DFT results

formula	space group	system	functional	remark	result
alpha-quartz GeO2	-	Zn at the Ge position (Zn_Ge)	HSE06 hybrid DFT	this charge state isn't settled	r_min(Zn–O), charge state q = +3 1.85 angstrom; magnitude of the Zn displacement from its lattice site for defect charge +3 2.26 angstrom
W at the Σ3 (111)[1-10] symmetric tilt grain boundary (coherent twin) in fcc Ir	-	substituting for Ir, 1.3 solute atoms per nm²	LAK + Landauer transport	the same calculation in r2SCAN missed its lab check on pure metals' clean boundaries; may not be converged	ΔRA relative to the clean boundary 0.0789 fΩ m²; areal resistance 0.178 fΩ m²; mean probability of electron backscattering at the interface 24.9 %; Landauer conductance divided by cross-sectional area 1.397 ×10¹⁵ S/m²
amorphous multicomponent oxide with In, Ga and Zn cations in a mole ratio of 4:1:1	-	O atom (bonded to 3 In and 1 Ga; 2.75 Å from the defect) at interstitial H (charge +1; as a hydroxyl; nearest metals In at 2.5 Å, In at 2.6 Å, In at 2.6 Å, In at 2.7 Å and Ga at 2.8 Å)	LAK on r2SCAN geometries	such values missed their lab check; a learned potential made the glass	¹⁷O quadrupolar coupling constant C_Q -2.24 MHz
monoclinic ZrO2	P21/c	Mn on Zr's site, net spin 1 μB at charge +2 and 2 μB at charge +1	HSE06 hybrid DFT	the spin is unsure; may be a broken-symmetry spin state; such energies were too low in their lab check	Eem^vert (e⁻ capture, initial q = +2) 3.86 eV
bare (0001)-oriented titanium surface	-	C atom (in C5H7O; bonded to 2 C, and to 3 Ti of the surface) of reacted acetylacetone (enol) (split into C5H7O (on Ti), O (on Ti) and H (on Ti)), coverage 0.84 per nm²	r2SCAN+rVV10	other products may be lower	minimum bond distance r_min(C–C) 1.40 angstrom; upper end of the C–C bond-length range 1.51 angstrom; min. C-Ti bond length (to surface) 2.13 angstrom; C-Ti bond length to surface (max) 2.68 angstrom; height h above the top non-H atom of the adsorbate-free slab 1.7 angstrom
Ti2CN	I41/amd	Sn at the Ti position (Sn_Ti), an ordered alloy	r2SCAN meta-GGA	-	QTAIM atomic charge q(Sn) 2.01 e; local magnetic moment on Sn 0 Bohr magnetons; defect relaxation volume 6.3 Å3; nearest Sn–C separation 2.18 angstrom; nearest Sn–N separation 2.20 angstrom
zinc blende GaP	-	P vacancy (V_P), net spin 1 μB at charge +2 and 0 μB at charge +1	DD-r2SCAN	one charge is never the lowest (negative U); from an extrapolated curve; such values missed their lab check	reorganisation energy λ for q = +2, starting at the q = +1 equilibrium geometry 0.67 eV; Huang–Rhys factor S for relaxation in charge state +2 from the geometry of charge state +1 64
monoclinic As2Se3	P21/c	Sc at the As position (Sc_As), on the 4e site with 3 Se neighbours at a mean 2.42 Å	r2SCAN+rVV10 with HSE06 band edges	less sure for a partly filled d or f shell; a charge may not be stable	trap level Et − Ev (2+/0) 0.18 eV; trap depth Ec − Et (2+/0) 1.81 eV
zircon-type ZrSiO4	-	F–P complex (F_O–P_Si), charge 0, Cs symmetry	r2SCAN meta-GGA	-	⟨d(P–O)⟩ over 3 O neighbors of the defect P 1.582 angstrom; shortest F–Zr bond length at the defect 2.077 angstrom; net integrated spin magnetization 0 Bohr magnetons
bare (0001)-oriented cobalt surface	-	C atom (in CH3; bonded to 3 H, and to 3 Co of the surface) of reacted SiMe3(NHSiMe3) (split into C5H16NSi2 (on Co) and CH3 (on Co)), coverage 0.68 per nm²	r2SCAN ΔSCF on r2SCAN+rVV10 geometries	not checked against measurements; other products may be lower	core-level C 1s binding-energy shift (relative to C bonded to 3 H and Si in gaseous SiMe3(NHSiMe3), after adding the adsorbate-free surface's work function) -0.82 eV; initial-state part of the C 1s shift (relative to C bonded to 3 H and Si in gaseous SiMe3(NHSiMe3), after adding the adsorbate-free surface's work function) 2.35 eV; final-state (screening) part of the C 1s shift (relative to C bonded to 3 H and Si in gaseous SiMe3(NHSiMe3), after adding the adsorbate-free surface's work function) -3.17 eV
atomic silicon incorporated interstitially just below the Al-terminated (001) facet of θ-CuAl2	-	1.4 Si atoms/nm², most stable site 2.15 to 5 Å deep	BEEF-vdW on rescaled rev-vdW-DF2 geometries	the same calculation in rev-vdW-DF2 missed its lab check on pure metals; metastable, as a structure with a displaced host atom lies lower	absorption energy (Si taken from solid Si, negative if exothermic) 1.74 eV; energy difference ΔE with respect to Si at the surface adsorption site 1.70 eV
Al(CH3)3 on the (321) surface of molybdenum precovered with 6.3 bromine atoms per nm²	-	1.11 nm² cell	rev-vdW-DF2	this method missed its lab check on clean surfaces; an adsorbed state may be short-lived	adsorption energy E_ads (negative = bound) -0.70 eV; coverage-induced change in adsorption energy from the clean surface (positive if weaker) 1.76 eV
hydroxyl-covered monoclinic HfO2(001) with a bridging OH density of 7.6 × 10¹⁴ cm⁻²	-	O atom (in C9H21O3Ti; bonded to C and Ti, and to Hf of the surface) of the adsorbed product of the step O-H* + Ti(OiPr)4 → O-Ti(OiPr)3* + iPrOH, coverage 0.95 per nm²	HSE06 ΔSCF on r2SCAN+rVV10 geometries	not checked against measurements; the product may have lower forms	core-level O 1s binding-energy shift relative to O bonded to C and Ti in gaseous Ti(OiPr)4 0.02 eV
hydroxylated α-cristobalite SiO2(101) (single silanols, 4.9 OH/nm²)	-	band of the antisymmetric deformation of CH3 bonded to Si (4 modes per cell) at the reacting site after the step O-H* + SiMe3(NC4H8) → O-SiMe2(NC4H8)* + CH4, 1.6 nm² cell	rev-vdW-DF2	not checked against measurements; the product may have lower forms	IR intensity per cell with the field normal to the surface 5.8 km/mol
V_O–F complex near the a-ZrO2/a-Al2O3 interface	-	0.6 Å into the amorphous ZrO2 from interface 1	r2SCAN meta-GGA	one site in one model; a lower structure may be missing; not checked against measurements	binding energy Eb referenced to an isolated F atom, positive for a bound state, for the Fermi level at the valence band maximum of amorphous ZrO2 3.26 eV; F binding energy with EF at midgap of a-ZrO2 (free-atom reference, positive = bound) 5.26 eV
freestanding Hf0.5Zr0.5O2 membrane with (011) faces and 8 cation layers, derived from the monoclinic P21/c polymorph	-	Hf and Zr in alternate planes, with 3 HF taken up on each face per 38 Å² cell	r2SCAN on r2SCAN+rVV10 geometries	not checked against measurements; sensitive to the arrangement of H	absolute value of the vacuum-level discontinuity across the film 0.06 eV
monoclinic gallium(III) oxide	-	substitutional Tc impurity at the Ga site, charge +3, spin 1/2, on the Ga site with 4 O at a mean 1.84 Å, about Cs symmetry, nucleus: Ga with 6 O at 1.90 to 2.23 Å, 3.55 Å from the atom with the most spin, mean of 2 alike	DD-PBE0 on HSE06 geometries	-	⁶⁹Ga nuclear quadrupole coupling eQV_zz/h 23.2 MHz; N↑ − N↓ in the atom's Voronoi cell 0.005 electrons
hexagonal La2O3	P-3m1	N on O's site, charge +4, at a 4-fold site of O, C1 but nearly Cs symmetry, local vibrational mode: the 2nd highest of 3, an asymmetric O-N-O stretch	r2SCAN meta-GGA	-	KE(defect N)/KE(mode) 0.62; fractional contribution to the kinetic energy of the mode from one oxygen atom located 1.37 Å from the defect nitrogen 0.22; fractional contribution to the kinetic energy of the mode from one oxygen atom located 1.36 Å from the defect nitrogen 0.14; tilt of the defect N atom's oscillation direction away from the c-axis 82 °
joint attack of HF and H3O⁺ on SiF3-OAl(OH)2(H2O) (a cluster representing aluminum silicate) that breaks the Si–O bond in water	-	3 further explicit waters, etchant at 1 mol/L, its parts already together, associative path	LC-ωPBE-D3(BJ)/SMD//B3LYP-D4	this method missed its lab check; includes the metal's uptake of water; the metal may hold too few waters; forms with a further bridge, which can be much lower, were left out	G(reactant complex) − G(separated reactants) at 25 °C -64.8 kJ mol⁻¹; G(TS1) − G(separated reactants) for Si–F formation at 25 °C -42.9 kJ mol⁻¹; ΔG of the first intermediate (adduct) vs. separated reactants at 25 °C -65.0 kJ mol⁻¹; relative Gibbs energy of TS2 (2 H transfers, 25 °C, separated reactants = 0) -31.6 kJ mol⁻¹; Gibbs free energy change from the separated reactants to the second intermediate, an adduct, at 25 °C -43.0 kJ mol⁻¹; G(TS3, Si-O forming) − G(separated reactants) at 25 °C -30.4 kJ mol⁻¹
β-Si3N4(0001) with 6.0 NH2 and 6.0 NH per nm²	-	band of the rock of CH3 bonded to N (mixed with the antisymmetric deformation of CH3 bonded to N; the highest in wavenumber of 3 such; one mode per cell) at the reacting site after the step N-H* + Mo(NtBu)2(NMe2)2 → N-Mo(NtBu)2(NMe2)* + HNMe2, 1.5 nm² cell	DFT (PBEsol)	such values missed their lab check in r2SCAN+rVV10; the product may have lower forms	ω_harm 1224 cm-1
amorphous multicomponent oxide with In, Ga and Zn cations in a mole ratio of 3:2:1	-	O atom (bonded to 2 In and 1 Ga; 2.71 Å from the defect) at an O vacancy holding one H (charge -1; as H on metal; the missing O was bonded to 2 In and 2 Ga; nearest metals Ga at 1.6 Å, In at 2.1 Å, Ga at 2.2 Å, In at 2.8 Å and Zn at 3.4 Å)	r2SCAN meta-GGA	such values missed their lab check; a learned potential made the glass; it may ionize in a larger cell; metals trap two of the electrons, and in HSE06 such forms are almost never as stable as charge +1; the sign means little, as η is near 1	¹⁷O quadrupolar coupling constant C_Q 4.93 MHz; quadrupolar asymmetry parameter ηQ 0.91
adsorbed Mn monomer on Ni(111) stretched biaxially by 1.5%	-	-	r2SCAN+rVV10	this method missed its lab check on metal adatoms	atomic adsorption energy with respect to the isolated atom (negative means binding) -3.428 eV
zinc- and tungsten-codoped wurtzite GaN, with 6.25% and 2.08% of cation sites occupied, respectively	-	stress-free, one quasi-random Ga44Zn3WN48 cell, lowest unconstrained path found for polarization reversal in 48 formula units	DFT-LDA	not checked against measurements	transition-state energy for polarization switching, relative to the initial polar state 110.9 meV per formula unit
Ga DB backed by three N atoms near the interface of SiO2 with the polar faces of GaN	-	0.7 Å into the GaN from interface 1, the Ga face, (0001), of GaN against SiO2, total charge 0, reaction: Ga-H → bare Ga + H on a nearby anion	RPBE	one path at one site in one model; not checked against measurements	reaction energy (negative = exothermic) 1.75 eV
the reaction Si3H8* → SiH3SiH2SiH2* + H* on Si-terminated CoSi2(111) precovered with 3.4 (EtCp) per nm²	-	1.49 nm² cell	optB88-vdW//rev-vdW-DF2	the same calculation in rev-vdW-DF2 missed its lab check on clean surfaces' barriers; the layer has a lower arrangement that the search missed; the barrier may be too high, as the path starts above the reactants' lowest state; the clean surface's cell may differ in width; the clean surface's value is doubtful	transition-state destabilisation relative to the clean surface, both energies referenced to the gas (positive = less stable) 1.66 eV
w-AlN	-	Be–vacancy complex (Be_Al–V_N), net spin 0 μB at charge 0 and 1 μB at charge -1	r2SCAN meta-GGA	such values missed their lab check	reorganisation energy λ for q = 0, starting at the q = -1 equilibrium geometry 0.82 eV; Huang–Rhys factor S for relaxation in charge state 0 from the geometry of charge state -1 15; effective mode energy in charge state 0, one-dimensional 0/-1 configuration coordinate 47 meV; reorganisation energy λ for q = -1, starting at the q = 0 equilibrium geometry 0.78 eV; Huang–Rhys factor S for relaxation in charge state -1 from the geometry of charge state 0 14; effective mode energy in charge state -1, one-dimensional 0/-1 configuration coordinate 48 meV
amorphous In-Ga-Zn oxide (In:Ga:Zn = 1:3:6)	-	H atom (of a hydroxyl; nearest O at 0.985 and 1.96 Å; its O has Ga at 1.88 Å (which has 4 O), Zn at 2.03 Å (4 O)) at interstitial H (charge -1; as a hydroxyl; nearest metals Zn at 2.2 Å, Zn at 2.4 Å, Ga at 2.4 Å, Zn at 2.7 Å and Zn at 2.8 Å)	r2SCAN meta-GGA	such values missed their lab check, which had only other elements; a learned potential made the glass; metals trap two of the electrons, and in HSE06 such forms are almost never as stable as charge +1; includes a lasting rearrangement of the glass	C_Q(²H) 0.234 MHz; quadrupolar asymmetry parameter ηQ 0.01
Ni2Al3	P-3m1	Ir at the Ni position (Ir_Ni)	PBEsol on r2SCAN geometries	not checked against measurements	solution energy of Ir relative to bulk Ir and bulk Ni -0.29 eV
atomic boron (one atom) on free-standing pristine ML 1H-WSe2	-	where it lands	rev-vdW-DF2 on r2SCAN+rVV10 geometries	bonds of the sheet break open	M_tot (spin) 1 Bohr magnetons
rutile TiO2	-	F at the O position (F_O), net spin 0 μB at charge +1 and 1 μB at charge 0	HSE06 + one-dimensional multiphonon theory	depends on the cell's size; from an extrapolated curve; other routes probably dominate; such values missed their lab check badly, and real capture can be far faster	direct NMP electron capture cross section, 300 K, charge state +1 6.1e-17 cm²; direct NMP electron capture cross section, 150 K, charge state +1 1.5e-17 cm²; direct NMP electron capture cross section, 450 K, charge state +1 1.2e-16 cm²; Cn (300 K, direct multiphonon capture, defect charge q = +1 before capture) 7.6e-10 cm³/s; Eσ for electron capture near 300 K, initial charge state q = +1 0.05 eV
Mo3Si	Pm-3n	Cd interstitial (Cd_i)	PBEsol on r2SCAN geometries	not checked against measurements; it pushes an atom of Si off its site	dissolution energy of Cd, referenced to bulk Cd 8.17 eV
amorphous multicomponent oxide with In, Ga and Zn cations in a mole ratio of 2:1:2	-	O atom (bonded to 1 In, 1 Ga and 1 Zn; 3.30 Å from the defect) at interstitial H (charge +1; as a hydroxyl; nearest metals In at 2.6 Å, Zn at 2.7 Å, In at 2.7 Å, Ga at 2.7 Å and In at 3.0 Å)	HSE06 on r2SCAN geometries	such values missed their lab check; a learned potential made the glass	¹⁷O quadrupolar coupling constant C_Q 5.67 MHz